DFT results

r2SCAN ΔSCF predicts that a Ga atom (neighbours O at 1.83, 1.85 and 1.87 Å; H at 1.61 Å; nearest metal Zn at 3.02 Å; 1.61 Å from the defect) at an O vacancy holding one H (charge +1; as H on metal; the missing O was bonded to 2 Ga and 2 Zn; nearest metals Ga at 1.8 Å, Ga at 1.9 Å, Zn at 2.5 Å, Zn at 2.7 Å and Zn at 3.3 Å) in amorphous InGaZnO_x (In/Ga/Zn molar ratio 1/1/4) (remark: not checked against measurements; a learned potential made the glass; includes a lasting rearrangement of the glass; without the cell's charged background, about 0.2 eV higher per unit of positive charge) has a ΔBE(Ga 2p) relative to the Ga mean in the defect-free film of 0.28 eV. LAK ΔSCF on r2SCAN geometries predicts that a Ga atom (neighbours O at 1.83, 1.86, 1.86, 2.02 and 2.34 Å; nearest metal In at 3.11 Å; 3.08 Å from the defect) at interstitial H (charge +1; as a hydroxyl; nearest metals Ga at 2.4 Å, In at 2.6 Å, Ga at 2.8 Å, Ga at 2.9 Å and In at 3.0 Å) in a-In-Ga-O (cation ratio In:Ga = 2:1) (remark: not checked against measurements; a learned potential made the glass; without the cell's charged background, about 0.2 eV higher per unit of positive charge) has a ΔBE(Ga 2p) relative to the Ga mean in the defect-free film of 0.24 eV. HSE06 ΔSCF predicts that a Ga atom (bonded to 1 O at 1.85 Å and 2 N at 1.90 to 1.91 Å; 2.3 Å from the defect's centre; 0.6 Å into the GaN from the interface at the Ga face (0001) of GaN) at an N vacancy with added F (charge +2; 1.3 Å into the GaN from the interface at the Ga face (0001) of GaN) in a stack of Al2O3/GaN(0001) (remark: atoms' shifts narrowly missed their lab check; one small model of the interface; the glass has partly ordered) has a Ga 2p binding energy shift referenced to the average in the interior of defect-free GaN of 2.07 eV. r2SCAN ΔSCF predicts that a Ga atom (neighbours O at 1.87, 1.93, 1.98 and 2.10 Å; H at 1.54 Å; nearest metal Ga at 2.89 Å; 1.54 Å from the defect) at an O vacancy holding one H (charge -1; as H on metal; the missing O was bonded to 3 Ga; nearest metals Ga at 1.6 Å, Ga at 1.7 Å, Ga at 2.2 Å, Ga at 3.2 Å and Ga at 3.3 Å) in a-Ga-Zn-O (cation ratio Ga:Zn = 5:1) (remark: not checked against measurements; a learned potential made the glass; metals trap two of the electrons; without the cell's charged background, about 0.2 eV higher per unit of positive charge) has a ΔBE(Ga 2p) relative to the Ga mean in the defect-free film of -0.17 eV. LAK ΔSCF on r2SCAN geometries gives a Ga atom (with a share of the trapped electrons; neighbours O at 1.86, 2.02 and 2.02 Å; nearest metal In at 2.64 Å; 4.79 Å from the defect) at interstitial H (charge -1; as a hydroxyl; nearest metals Ga at 2.4 Å, Ga at 2.5 Å, Ga at 2.8 Å, In at 2.9 Å and In at 3.2 Å) in a-In-Ga-O (cation ratio In:Ga = 1:2) (remark: not checked against measurements; a learned potential made the glass; metals trap two of the electrons, and in HSE06 such forms are almost never as stable as charge +1; includes a lasting rearrangement of the glass; without the cell's charged background, about 0.2 eV higher per unit of positive charge) a ΔBE(Ga 2p) relative to the Ga mean in the defect-free film of -0.08 eV. HSE06 ΔSCF on r2SCAN geometries gives the metal atom (of those within 4 Å) whose 1s level changes most at interstitial H (charge +1) in low-density amorphous InGaZnO4 (5.24 g/cm³) (remark: not checked against measurements; a learned potential made the glass; without the cell's charged background, about 0.2 eV higher per unit of positive charge; some sites aren't minima in HSE06; some sites include a lasting rearrangement of the glass) a Ga 2p BE shift vs. the defect-free film's Ga mean (average of 13 Ga sites) of 0.29 eV, a minimum Ga 2p core-level binding-energy shift over 13 Ga sites (relative to the Ga mean in the defect-free film) of -0.03 eV and a highest gallium 2p binding-energy shift among the 13 sites occupied by gallium, with that element's mean in the defect-free film taken as zero of 0.69 eV. HSE06 ΔSCF on r2SCAN geometries predicts that a Ga atom (with a share of the trapped electrons; neighbours O at 1.85, 1.88 and 1.92 Å; nearest metal Ga at 2.42 Å; 2.95 Å from the defect) at interstitial H (charge -1; as a hydroxyl; nearest metals Ga at 2.4 Å, Ga at 2.5 Å, Ga at 2.8 Å, Ga at 3.0 Å and Ga at 3.0 Å) in amorphous Ga2O3 (a-Ga2O3) (remark: not checked against measurements; a learned potential made the glass; metals trap two of the electrons; includes a lasting rearrangement of the glass; without the cell's charged background, about 0.2 eV higher per unit of positive charge) has a ΔBE(Ga 2p) relative to the Ga mean in the defect-free film of -0.03 eV. HSE06 ΔSCF on r2SCAN geometries gives a Ga atom (neighbours O at 1.86, 1.88, 1.95, 1.97 and 2.12 Å; nearest metal In at 2.97 Å; 2.2 Å from the defect) at an O vacancy (charge +2; the missing O was bonded to 1 In and 2 Ga; nearest metals Ga at 2.1 Å, Ga at 2.2 Å, In at 2.8 Å, In at 3.4 Å and In at 3.5 Å) in amorphous InGaZnO_x (In/Ga/Zn molar ratio 3/1/1) (remark: not checked against measurements; a learned potential made the glass; without the cell's charged background, about 0.2 eV higher per unit of positive charge) a ΔBE(Ga 2p) relative to the Ga mean in the defect-free film of 0.10 eV.